Within SOGGA, hexagonal CaAuSi2 (P6_3/mmc, #194) is found to have a formation energy of -0.4 eV per atom.

Within r2SCAN+D3(BJ), Mg2ZnI6 (C2/m) is found to have a formation energy of -1.3 eV per atom.

Within GGA-PBEsol, orthorhombic LiNbS3 (Amm2, #38) is found to have a formation energy of -0.8 eV per atom.

Al3B2P5 (R3m) was studied in GGA-PBEsol, where its formation energy equals -0.2 eV per atom.

chalcopyrite NaPN2 was studied in RPA@r2SCAN, where its formation energy equals -0.7 eV per atom.

monoclinic MgPb2SnS4 (P2/m, #10) was studied in TM, where its formation energy equals -0.8 eV per atom.

Within RPA@r2SCAN, YScCO (P63mc) is found to have a formation energy of -2.0 eV per atom.

Within GGA-PBEsol, GaB2P2Sb (P3m1) is found to have a formation energy of 0.0 eV per atom.